Calculated properties

Crystal, Symmetry, Case, Theory, Remark, Result, observed
LaPtAs, "F-43m, cubic", -, r2SCAN+D4, -, volume 24.0 Å³/atom, -
CsScTe2, "R-3m, rhombohedral", -, r2SCAN+rVV10, -, formation energy -1.48 eV/atom, -
LuSeCl, Pmmn, -, r2SCAN+D4, without LO-TO splitting, highest zone-center phonon frequency 250 cm-1, -
breithauptite (NiSb), "P6_3/mmc, hexagonal", -, r2SCAN+rVV10, -, density 8.85 g/cm³; cohesive energy 4.13 eV/atom; states at Fermi level 0.42 per eV per atom, "density = 8.23 g/cm³ (breithauptite, specific gravity)"
Heusler ScPd2In, -, -, r²SCAN, -, phonon-limited resistivity at 300 K along the best direction in r2SCAN 16.92 μΩ cm; ratio of the highest to the lowest resistivity by direction in r2SCAN 1; phonon-limited resistivity at 77 K by Ziman's formula in r2SCAN 3.62 μΩ cm; rise of the phonon-limited resistivity with temperature at 300 K in r2SCAN 0.344 % per K; Drude lifetime of the electrons at 300 K in r2SCAN 8.3 fs; plasma energy in r2SCAN 5.90 eV, -
Bi2Si2O7, "C2/m, monoclinic", -, r²SCAN, -, mean electron effective mass 0.78 m_e, -
GeAsTe, R-3m, -, vdW-DF3-opt2, -, net magnetic moment 0.00 μB/atom, -
MgAl2As2S4, P-3m1, temperature: 300, "Boltzmann equation in PET-MAD, on a structure that the potential relaxed and DFT didn't", -, "mean lattice thermal conductivity at 300 K by the Boltzmann equation in a learned potential 19.10 W/(m K); lattice thermal conductivity in its best direction at 300 K by the Boltzmann equation in a learned potential 28.44 W/(m K); lattice thermal conductivity in its worst direction at 300 K by the Boltzmann equation in a learned potential 0.44 W/(m K); ratio of the best direction's lattice thermal conductivity to the worst's at 300 K by the Boltzmann equation in a learned potential 64.98; mean lattice thermal conductivity with one isotope of each element at 300 K by the Boltzmann equation in a learned potential 19.26 W/(m K); mean width of the phonons, as a share of their frequency, at 300 K by the Boltzmann equation in a learned potential 1.0 %", -
MgZn2As2, "P-3m1, trigonal", -, HSE06, -, "electronic permittivity 12.26; lowest optical vibration at Γ 79 cm⁻¹; highest vibration at Γ, with the longitudinal shift 272 cm⁻¹", -
LuTcB4, "Cmmm, orthorhombic", -, r²SCAN, -, formation energy -0.69 eV/atom, -
KPt2, "Pmma, orthorhombic", -, PBEsol, -, net magnetic moment 0.00 μB/atom, -
Lu6YOs3, "P4mm, tetragonal", -, r²SCAN, -, volume 24.0 Å³/atom, -
tetragonal PbTiO3, -, "temperature: 300, bands: hse06, carriers: holes, doping: 19", perturbation theory (r2SCAN), -, "electronic permittivity, as AMSET was given it 5.9", -
Na3AuN4, "P-3m1, trigonal", -, r²SCAN, -, density 4.46 g/cm³; energy above competing phases 86 meV/atom; cohesive energy 3.33 eV/atom; states at Fermi level 0.51 per eV per atom, -
Y3MgN, "Cmcm, orthorhombic", -, r2SCAN+rVV10, -, net magnetic moment 0.16 μB/atom, -
BaMn2Sb2, "P-3m1, trigonal", -, r2SCAN+rVV10, -, net magnetic moment 0.00 μB/atom, -
cherepanovite (RhAs), -, -, isotropic Eliashberg theory in r2SCAN, -, superconducting temperature by isotropic Eliashberg theory in r2SCAN 0.6 K, superconducting temperature = 0.58 K (B31)
PtRhSI5, "P-1, triclinic", -, r2SCAN+rVV10, -, formation energy -0.28 eV/atom, -
stishovite (SiO2), -, -, r²SCAN, -, "electronic permittivity 3.26; lowest optical vibration at Γ 232 cm⁻¹; highest vibration at Γ, with the longitudinal shift 1060 cm⁻¹; mean frequency of the polar vibrations 513 cm⁻¹", SiO2 (amorphous): electronic permittivity = 2.25
ordered Rb0.25Li0.75F, "P-62c, hexagonal", -, r²SCAN, -, quadrupole resonance frequency of ⁷Li 0.216 MHz; quadrupole coupling of ⁷Li 0.432 MHz, -
ScIrSn, "Pnma, orthorhombic", -, "r2SCAN, from the Fermi surface", -, mean plasma frequency 0.95 eV, -
BaP3, "C2/m, monoclinic", -, r2SCAN+rVV10, -, density 3.95 g/cm³; energy above competing phases 31 meV/atom; cohesive energy 4.03 eV/atom, -
RaInPbH, "Pmn2_1, orthorhombic", -, r2SCAN+rVV10, -, volume 28.7 Å³/atom, -
KMn2SbSe, "I4mm, tetragonal", -, "r2SCAN+rVV10, averaged at 300 K", -, mean hole mass 0.40 mₑ, -
β-SnF2, P212121, -, "r2SCAN, of the electrons alone, at long wavelengths", -, refractive index 1.800; birefringence 0.023, -
Hg3(BO3)2, "R-3c, rhombohedral", -, r²SCAN, -, electronic permittivity by r2SCAN 4.04, -
Ba2MgMoN4, "I-4, tetragonal", -, HSE06, -, calculated least direct gap 2.97 eV, -
Sr2BiTaO6, "P2_1, monoclinic", -, r²SCAN, -, net magnetic moment 0.00 μB/atom, -
CaAg3(CN)5, "Pm, monoclinic", -, r²SCAN, -, density 2.74 g/cm³; cohesive energy 5.02 eV/atom, -
Lu2RhIr, Amm2, -, r²SCAN, -, volume 19.8 Å³/atom, -
Ra2ZnSi, "P6_3/mmc, hexagonal", -, PBEsol, -, volume 37.2 Å³/atom, -
NaTaSi2O7·3H2O, "P1, triclinic", non-spin-polarized, r²SCAN, -, volume 9.7 Å³/atom, -